DFT results

With DFT-PBEsol, we obtain for Na4TiP2O9 (Cmme) (+2% uniaxial strain along [001]) an energy relative to the unstrained cell of 1.221 meV/atom and a uniaxial stress, positive in tension of 1.564 GPa.
With DFT-PBEsol, we obtain for a sheet of HfSnS4 (+4.5% uniaxial strain along a shortest lattice vector) an energy relative to the unstrained cell of 16.09 meV/atom and a uniaxial stress, positive in tension of 2.938 N/m.
Calculations on Ruddlesden-Popper SnSr2O4 (I4/mmm) (under biaxial strain of +1.5% in the (001) plane, other dimensions fixed) with PET-MAD-S 1.6 (machine-learned potential) yield an energy relative to the unstrained cell of 5.416 meV/atom and a mean in-plane stress, positive in tension of 3.736 GPa.
With PET-OMAD-S (machine-learned potential), we obtain for Pt3Ta5Si8 (Pm) (under biaxial strain of +2.25% in the (001) plane, other dimensions fixed) an energy relative to the unstrained cell of 15.81 meV/atom and a mean in-plane stress, positive in tension of 6.929 GPa.